Formula & Symmetry & System & Method & Remark & Electron work function [eV] \\
\hline
trigonal PtPdSb$_2$ & P-3m1 & (10-10) surface, 14.3-Å-thick slab & GGA-PBEsol & - & 4.6 \\
orthorhombic ZnSc$_2$N & Cmcm & (001) surface, 13.3-Å-thick slab & GAM & - & 3.5 \\
monoclinic Rh$_2$BaSi$_2$ & P2$_1$/c & (010) surface, 10.0-Å-thick slab & HSE06 & - & 3.3 \\
tetragonal BiPd$_5$Se$_2$ & I4/mmm & two-dimensional crystal, 2-layer-thick film & rVV10 & - & 4.8 \\
post-perovskite IrCaO$_3$ & - & (110) surface, 12.1-Å-thick slab & GAM & doubtful & 4.8 \\
orthorhombic In$_2$Ni & Fddd & (010) surface, 11.7-Å-thick slab & r²SCAN & - & 4.1 \\
tetragonal CuAuSrGe$_2$ & I-4m2 & (100) surface, 4.3-Å-thick slab & HSE06 & - & 3.6 \\
TiRuP & P-62m & (10-10) surface, 10.7 Å film & GGA-PBEsol & - & 3.9 \\
CuRuCaSi$_2$ & - & slab model of the (100) surface, ~8 Å thick & HSE12s & - & 3.9 \\
hexagonal Rh$_5$Cr & P-62m & (10-10) surface, 12.0-Å-thick slab & HSE06 & - & 4.2 \\
tetragonal Mn$_2$BaC$_2$ & I4/mmm & (100) surface, 8.9-Å-thick slab & LDA & - & 2.9 \\
Nb$_3$Br$_8$ & - & substitutional Hf on the Nb site (HfNb) in a sheet, 1/9 substitution & r²SCAN & doubtful & 4.5 \\